crystal  space group  system  functional  remark  result
NaSnN (101̄1) surface  #160  -  r2SCAN+rVV10  may be polar  γ_surf 1.0 J/m^2
Mn₇Co  #229  -  r2SCAN  -  computed energy gap 0.0 eV
Ga₂Si₂O₇ (001) surface  #14  -  r2SCAN  -  γ_surf 0.9 J/m^2
ordered Ba₀.₈Sr₀.₂O  #87  -  r2SCAN  -  bulk modulus B_0 78 GPa
MgGa2SiP4  I-42m  -  HSE06  -  computed minimum direct energy gap 2.18 eV; computed energy gap including spin-orbit interaction 2.17 eV
ordered Mg₀.₅Zn₀.₅AlSbTe  #6  -  r2SCAN  -  computed energy gap 1.8 eV
Co₃CrO₆  #146  -  r2SCAN  -  mass density 6.17 g/cm³; formation energy with respect to competing phases 30 meV atom⁻¹; E_coh 5.03 eV/atom
NaAlSn₅  #4  -  r2SCAN+rVV10  -  heat of formation -0.1 eV/atom
TiOSe  #198  -  r2SCAN+U  -  shear modulus G 60 GPa; Young's modulus E 157 GPa
AlSi₄C₄N  #160  temperature: 300  Boltzmann equation in r2SCAN  -  directionally averaged lattice thermal conductivity κ_L at 300 K from the r2SCAN phonon BTE 285.02 W/(m·K); κ_lat along the lowest-conductivity axis (T = 300 K, r²SCAN) 190.3 W/(m·K); lattice thermal conductivity anisotropy ratio κ_max/κ_min at 300 K (BTE, r2SCAN) 1.75; mean relative spectral width of the phonon modes at 300 K from Boltzmann transport theory at the r²SCAN level 0.15 %; off-diagonal fraction κ_OD/κ_L at 300 K (BTE, r2SCAN) 0.06 %
ordered SiTe₀.₅S₀.₅  #1  -  r2SCAN+rVV10  -  net spin moment 0.0 Bohr magnetons per atom
Ca₂Cu₂OI₅  #12  -  r2SCAN+rVV10  -  mean atomic volume 30 Å³ per atom
ordered Mg₀.₂₅Cd₀.₇₅Te₂  #148  -  r2SCAN+rVV10  -  mean atomic volume 30 Å³ per atom
Ca₄CoHf₅Ti₅TaO₂₈  #1  -  r2SCAN+rVV10  the magnetic order is undecided  largest atom-resolved magnetic moment 2.76 μB; saturation magnetization 0.09 T; energetic preference for ferromagnetism over the lowest-lying alternative ordering 0.0 meV per magnetic atom
LiAlS₂  #122  temperature: 300  r2SCAN  -  lattice thermal conductivity along [001] at 300 K obtained by solving the BTE with r2SCAN force constants 25.49 W/(m·K)
HfZn₂In  #123  -  G0W0@r2SCAN  -  inelastic lifetime τ of 2 eV electrons in the G0W0 approximation 10.3 fs; electron IMFP at 2 eV (G0W0) 6.2 nm; electron IMFP at 5 eV (G0W0) 1.4 nm; hot-hole lifetime at 2 eV (G0W0) 5.6 fs; G0W0 hole inelastic mean free path at 2 eV 4.8 nm
CsPbH₃  #160  -  r2SCAN  -  mass density 4.89 g/cm³; formation energy with respect to competing phases 93 meV atom⁻¹; E_coh 2.17 eV/atom
TmAgGeTe3  P3m1  -  HSE06  4f levels left out  computed minimum direct energy gap 1.81 eV; computed energy gap including spin-orbit interaction 0.95 eV
4Hb-TaS₂  #194  -  r2SCAN  -  hyperbolic bandwidth 0.39 eV; metric chroma (C*) 6; L* value 56; a* (redness/greenness) 2; b* color value (+ yellow, − blue) 6; lowest of the three principal plasma energies 1.07 eV
Re₂B  #194  -  r2SCAN  -  heat of formation -0.2 eV/atom
Cu₃Si  #194  -  isotropic Eliashberg theory in r2SCAN  -  superconducting transition temperature from isotropic Eliashberg theory 0.0 K
BaGeO₃  #2  -  r2SCAN  -  bulk modulus B_0 58 GPa
YInTeSe  R3m  temperature: 300, bands: hse06, carriers: electrons, doping: 19  r2SCAN's bands fitted to HSE06's (with spin-orbit coupling)  -  band gap used in the calculation (HSE06 with spin-orbit coupling) 0.44 eV
Ba4Pt  Cmmm  -  r2SCAN+rVV10  the magnetic order is undecided  largest atom-resolved magnetic moment 0.02 μB; saturation magnetization 0.02 T; absolute spin polarisation at the Fermi level 23 %